- niobium germanide Nb₅Ge [Cmmm, no. 65], Se in an interstitial position: r²SCAN lattice volume expansion due to a single selenium interstitial 23.5 Å³, change in total magnetic moment of the cell on adding one Se atom 0.00 μ_B
- Co₁₃Ir₂ intermetallic [P-1, no. 2], Se in an interstitial position: r²SCAN lattice volume expansion due to a single selenium interstitial 17.9 Å³, change in total magnetic moment of the cell on adding one Se atom -1.34 μ_B
- hafnium titanium nitride HfTi₃N₄ [Pm-3m, no. 221], Se in an interstitial position: r²SCAN (remark: with one N atom pushed out of its site) lattice volume expansion due to a single selenium interstitial 24.8 Å³
- hafnium titanium nitride Hf₂TiN₃ [I4/mmm, no. 139], Se in an interstitial position: r²SCAN lattice volume expansion due to a single selenium interstitial 25.6 Å³, change in total magnetic moment of the cell on adding one Se atom 0.00 μ_B